crystal, case, method, remark, result
EtCpH on Ru(10-15), EtCpH: 1-ethylcyclopentadiene, rev-vdW-DF2, this method missed its lab check, "adsorption energy, with more negative values meaning stronger binding -3.04 eV; E_f (vs. CH4(g), H2(g)) 4.07 eV"
cubic-derived (Fm-3m) HfO2 (111) film with 8 layers of metal ions and vacuum on both sides, "clean surface, symmetry-constrained", r2SCAN+rVV10, not checked against measurements; keeps its phase only while its symmetry is held, mean surface M–(μ_3-O) bond distance 2.20 angstrom; average Bader charge of 3-fold coordinated surface O -1.35 e; mean surface M–(μ_4-O) bond distance 2.17 angstrom; average Bader charge of 4-fold coordinated surface O -1.35 e